{"formula": "amorphous Ga-Zn mixed oxide with a molar Ga-to-Zn ratio of 1:2", "case": "Zn atom (bonded to 4 O at 1.84 to 2.32 Å), non-defective cell, melt-quench realization 3", "xc": "LAK on r2SCAN geometries", "remark": "such values missed their lab check; a learned potential made the glass; the sign means little, as η is near 1", "⁶⁷Zn quadrupole coupling C_Q (eQV_zz/h) [MHz]": 38.2}
{"formula": "bare rutile SnO2(110)", "case": "ordered monolayer of the sulfonic acid C8H18O3S (R-SO3H → RSO3* + H*, R = octyl, H* on a surface anion), 3.11 molecules per nm², 2 per cell", "xc": "r2SCAN+rVV10 on rev-vdW-DF2 geometries", "remark": "not checked against measurements; sensitive to the slab's thickness", "average reaction energy per adsorbate (uncoated surface and gas as reference, negative = favourable) [eV]": -3.56}
{"formula": "the aqueous cleavage of the Si-O bond of SiF3-OSiH3 (a cluster model of SiO2) by HF", "case": "1 further explicit water, etchant at 1 mol/L, associative path", "xc": "DLPNO-CCSD(T)/CBS//B3LYP-D4 plus ωB97M-V/SMD solvation", "remark": "this method missed its lab check; the change with temperature is unreliable", "log10 of the Eyring rate constant per bond (s⁻¹) at 80 °C and 1 M etchant": 1.6}
{"formula": "Y2O3(111) (bixbyite phase, hydroxylated, 3.1 μ-OH/nm²) + 4.1 adsorbed HCl/nm²", "case": "removal of one surface atom as YCl3(g), 1.94 nm² supercell", "xc": "rev-vdW-DF2//r2SCAN+rVV10", "remark": "not checked against measurements; a rebuilt layer, which a real surface needn't reach; an upper bound", "ΔE_rem (minimum over sites found, any ligands supplied by the surface) [eV]": 6.64}
{"formula": "cubic ordered Mg0.75Cd0.25Te", "sg": "P-43m, No. 215", "case": "substitutional K on the Cd site (K_Cd), ordered alloy, elemental reference states for all atomic chemical potentials", "xc": "HSE06", "remark": "not converged with the cell's size; a lower state may be missing; not checked against measurements", "E_f(q = 0, EF = E_VBM) [eV]": 1.26}
{"formula": "amorphous Ga-Zn mixed oxide with a molar Ga-to-Zn ratio of 2:1", "case": "O atom (bonded to 3 Ga at 1.86 to 1.94 Å), non-defective cell, melt-quench realization 3", "xc": "LAK on r2SCAN geometries", "remark": "such values missed their lab check; a learned potential made the glass", "¹⁷O quadrupolar coupling constant C_Q [MHz]": 6.07}
{"formula": "indium and lanthanum co-doped AlN, hexagonal BN-like polymorph with planarity enforced, 8.33% and 8.33% of cation sites respectively", "case": "relaxed lattice parameters and positions (zero stress), one Al40In4La4N48 SQS, no configurational averaging", "xc": "LDA", "remark": "not checked against measurements", "a-axis lattice constant [Å]": 3.382, "lattice constant c [Å]": 4.365}
{"formula": "4H-SiC (space group P6₃mc) with 0.781% of the Si atoms replaced by N (3.8×10²⁰ cm⁻³)", "case": "neutral impurity under periodic boundary conditions, cubic-like (k) site surrounded by 4 C, site-symmetry group m (Cs), cell held at the undoped r2SCAN lattice, without spin-orbit coupling", "xc": "r2SCAN", "remark": "not checked against measurements; another form is close in energy, and other methods may prefer it", "change in energy on doping of the lowest component of the split majority-spin conduction band edge [eV]": -0.052, "spectral weight of the lowest CBM-derived majority-spin level [%]": 27, "dopant-induced energy shift of the second-lowest level arising from conduction-band-edge splitting in the majority-spin channel [eV]": 0.019, "spectral weight of the second-lowest CBM-derived level (majority spin) [%]": 65}
{"formula": "gas-phase reaction of CpNi(allyl) with SiCl(CH3)3 to give CpNiCl and Si(CH2CHCH2)(CH3)3", "xc": "ωB97M-V//ωB97X-D3(BJ)", "κ(Eckart, 100 °C) at the highest triplet-path TS": 1, "κ(Eckart, 200 °C) at the highest triplet-path TS": 1, "κ(Eckart, 300 °C) at the highest triplet-path TS": 1, "κ(Eckart, 400 °C) at the highest triplet-path TS": 1}
{"formula": "ordered Hf0.5Zr0.5O2", "sg": "Pc, No. 7", "case": "substitutional Ti on the Hf site adjacent to substitutional C on the O site (Ti_Hf–C_O), polar orthorhombic phase, Hf and Zr in alternate (001) planes, charge +1, spin 1/2, on the O site with 2 Hf and 1 Zr at a mean 2.11 Å, about C1 symmetry, nucleus: O with 2 Zr at 2.00 to 2.08 Å and 1 Ti at 2.33 Å, 2.64 Å from the atom with the most spin", "xc": "PBEsol on HSE06 geometries", "remark": "this charge is never the stable one; the sign means little, as η is near 1", "CQ(¹⁷O) [MHz]": -1.52}
{"formula": "thermal atomic layer deposition of CoAl on the Al/Co-terminated CoAl(110) surface using sequential CoCl2(tmeda), Al(CH3)2Cl and H2 pulses", "case": "doses: 10 Pa for 2 s then 100 Pa for 10 s then 100 Pa for 10 s, with 5 s purges, tmeda: tetramethylethylenediamine", "xc": "a mean-field microkinetic model on optB88-vdW//rev-vdW-DF2 (worse than guessing on published processes)", "remark": "this model missed its lab check; the window may not be saturated; the model has no sink for the precursor's carbon, so any that stays limits growth; no sign that the precursor is stable", "T_max of the ALD window (temperature scan from 50 to 400 °C) [°C]": 400}
{"formula": "aniline adsorbed on β-Si3N4(10-10) with 4.5 NH2 and 4.5 NH per nm²", "case": "adsorbed without dissociation, 0.76/nm²", "xc": "r2SCAN+rVV10", "adsorption-induced deformation energy of the surface [eV]": 0.06, "energy cost of distorting the adsorbate from its free geometry to its adsorbed geometry [eV]": 0.01, "interaction energy of the strained adsorbate and surface in the distortion/interaction analysis [eV]": -0.91, "adsorption energy contribution from nonlocal vdW correlation [eV]": -0.39}